{"formula": "reaction TaH2Cl2⁺(g) → TaH2Cl(g) + Cl⁺(g)", "xc": "ωB97M-V//ωB97X-D3(BJ)", "remark": "not checked against measurements", "ΔE of dissociation at 0 K [eV]": 10.24}
{"formula": "clean C54-TiSi2(001)", "case": "reaction MoO2Cl2 → MoO2Cl* + Cl* at a full inhibitor layer of butanal (bound by butanal → C4H7O* + H*; 3.8 per nm²), less one molecule per cell,, 1.57 nm² supercell, gas pressure 10 Pa", "xc": "transition-state theory on rev-vdW-DF2//r2SCAN+rVV10", "remark": "not checked against measurements; an unconfirmed saddle; other bonds change too; the inhibitors move aside, over an unknown barrier; the product can fall back, so it assumes a further step that takes 1 s; the slab has a lower form; with estimated vibrations", "log10(r_net / s⁻¹) per site at 250 °C, competing reactions neglected": 4.2, "log10(r_net / s⁻¹) per site at 400 °C, competing reactions neglected": 3.9, "log10(r_net / s⁻¹) per site at 550 °C, competing reactions neglected": 3.4}
{"formula": "helium–zirconium neutral-atom pair in isolation", "case": "lowest-energy electronic solution found, vs. two non-interacting atoms", "xc": "scalar-relativistic ωB97M-V", "remark": "not checked against measurements", "V(r = 0.07 Å) [eV]": 9537.9, "V(r = 0.1 Å) [eV]": 5580.2, "V(r = 0.125 Å) [eV]": 3870.5, "V(r = 0.15 Å) [eV]": 2805.7, "V(r = 0.2 Å) [eV]": 1626.9, "V(r = 0.25 Å) [eV]": 1047.8}
{"formula": "Rh", "sg": "Fm-3m", "case": "O at a vacancy trap site, O in 3-fold Rh coordination", "xc": "r²SCAN", "net Bader charge of oxygen [e]": -0.79, "O Bader volume [Å3]": 9.2}
{"formula": "nitrogen–chlorine neutral-atom pair in isolation", "case": "lowest state found, E_int/V_nn, with V_nn the nuclear repulsion energy", "xc": "scalar-relativistic r2SCAN", "remark": "not checked against measurements", "V(r)/[Z₁Z₂e²/(4πε₀r)] at a separation of 0.35 Å": 0.168, "V(r)/[Z₁Z₂e²/(4πε₀r)] at a separation of 0.4 Å": 0.137, "V(r)/[Z₁Z₂e²/(4πε₀r)] at a separation of 0.45 Å": 0.114, "V(r)/[Z₁Z₂e²/(4πε₀r)] at a separation of 0.5 Å": 0.0964, "V(r)/[Z₁Z₂e²/(4πε₀r)] at a separation of 0.6 Å": 0.0718, "V(r)/[Z₁Z₂e²/(4πε₀r)] at a separation of 0.7 Å": 0.0499}
{"formula": "wurtzite GaN with In on 8.33% of the cation sites", "case": "(0001) film at -1% biaxial strain, one quasi-random Ga44In4N48 cell, single domain", "xc": "LDA", "remark": "not checked against measurements", "stiffness tensor element c11 [GPa]": 366, "stiffness tensor element c12 [GPa]": 151, "stiffness tensor element c13 [GPa]": 106, "stiffness tensor element c33 [GPa]": 409, "stiffness tensor element c44 [GPa]": 89}
{"formula": "the gas-phase reaction InMe3 + HF → InMe2F + CH4", "xc": "transition-state theory on CCSD(T)//PBE0-D3(BJ)", "remark": "not checked against measurements; the barrier from the reactants' complex may be much higher", "log10(k_obs/s⁻¹) under pseudo-first-order conditions, 100 Pa co-reactant, 200 °C": 2.0, "log10(k_obs/s⁻¹) under pseudo-first-order conditions, 100 Pa co-reactant, 300 °C": 2.2, "log10(k_obs/s⁻¹) under pseudo-first-order conditions, 100 Pa co-reactant, 400 °C": 2.4}
{"formula": "Zn3Ni2Ge", "sg": "Fd-3m", "xc": "r²SCAN", "lattice parameter along the a axis [Å]": 10.754, "observed": "a = 10.881 Å (Ni2SiZn3 type, X-ray diffraction)"}
{"formula": "a-HfO2 (6.7 OH/nm²)", "case": "O atom (bonded to C, and to Hf of the surface; accepting an H bond from O) of intact adsorbed acetylacetone (enol), adsorbate coverage of 0.84 per nm²", "xc": "r2SCAN ΔSCF on r2SCAN+rVV10 geometries", "remark": "its lab check passed, but had no case like this; one small patch, and a learned potential made the glass", "BE(O 1s) relative to E_vac of the surface prior to adsorption (single-line experimental calibration) [eV]": 536.91, "ΔBE(O 1s) vs. the substrate peak [eV]": 2.57, "ΔBE_initial(O 1s) vs. substrate peak [eV]": 1.86, "final-state contribution to the O 1s core-level shift relative to the substrate peak [eV]": 0.71}
{"formula": "Al replacing Sc at the coincidence heterointerface of Al3Sc(111) and the N-terminated (0001) face of WC-prototype TaN", "case": "antisite coverage of 1 per 0.87 nm², lattice matching 1:4 (surface cells), θ = 0°, ε(TaN) = -1.6%, -1.6%", "xc": "r²SCAN", "remark": "not checked against measurements; an idealized interface, with no sites tried inside the TaN; the conductor would break within itself first; the fracture surfaces are metastable", "antisite free-surface segregation energy, Al3Sc fracture surface vs bulk Al3Sc substitutional site (negative if favourable) [eV]": -0.89}
{"formula": "an isolated pair of neutral Cu atoms", "case": "lowest electronic state found, classical scattering by the repulsive part of the potential, by centre-of-mass energy", "xc": "scalar-relativistic ωB97M-V", "remark": "not checked against measurements", "σ_MT(E = 100 eV) [Å²]": 3.48, "σ_MT(E = 300 eV) [Å²]": 2.17, "σ_MT(E = 1000 eV) [Å²]": 1.14, "σ_MT(E = 3000 eV) [Å²]": 0.589}
{"formula": "gaseous Mo(PH3)", "case": "name: (phosphine)molybdenum", "xc": "B2GP-PLYP-D3(BJ)//ωB97X-D3(BJ)", "remark": "not checked against measurements; the ion is at best metastable", "vertical detachment energy of the anion [eV]": 0.31}
{"formula": "a-In–Ga–Zn–O with cation ratio In:Ga:Zn = 2:1:1", "case": "O atom (bonded to 2 In and 1 Zn; 3.15 Å from the defect) at an O vacancy (charge 0; the missing O was bonded to 3 In and 1 Zn; nearest metals Zn at 1.7 Å, In at 1.8 Å, In at 2.2 Å, In at 2.6 Å and Zn at 3.5 Å)", "xc": "LAK on r2SCAN geometries", "remark": "such values missed their lab check; a learned potential made the glass", "¹⁷O quadrupolar coupling constant C_Q [MHz]": 5.96}
{"formula": "OH-covered SiO2 (101) surface (α-cristobalite model) with 4.9 (Si-O)3Si-OH groups per nm²", "case": "etch step (*O)3SiF + CH2F2(g) → (*O)2SiF2 + *OCH2F (CH2F2 breaking the Si-O back bond), cell area 1.63 nm²", "xc": "transition-state theory on r2SCAN+rVV10", "remark": "this method missed its lab check on barriers", "log10 r (r in s⁻¹ per free site) from the gas phase at 1 Torr, 25 °C": -36.4, "log10 r (r in s⁻¹ per free site) from the gas phase at 1 Torr, 250 °C": -20.2, "log10 r (r in s⁻¹ per free site) from the gas phase at 1 Torr, 600 °C": -11.2, "log10 k (k in s⁻¹) at 25 °C, starting from the adsorbed state": -31.8, "log10 k (k in s⁻¹) at 250 °C, starting from the adsorbed state": -13.2, "log10 k (k in s⁻¹) at 600 °C, starting from the adsorbed state": -3.2}
{"formula": "the gas-phase reaction [BCl2I]2 → 2 BCl2I", "xc": "CCSD(T)//PBE0-D3(BJ)", "remark": "not checked against measurements; the dimer is a loose pair", "ΔH_diss at 298 K [kJ mol⁻¹]": 11.0}
{"formula": "a free-standing (0001) film of 4 cation layers cut from wurtzite (P63mc) AlN", "case": "2×2 cell, with 3 × (F⁻ added on the positive face and H⁺ added on the negative face) per 33 Å² cell", "xc": "PBEsol on r2SCAN+rVV10 geometries", "remark": "not checked against measurements", "surface energy per unit area (mean of both faces, relative to the crystal and free HF at 0 K) [J m⁻²]": -0.04, "E_rel (refs. bulk P63mc WZ and free HF, 0 K) [meV per cation]": -10.3}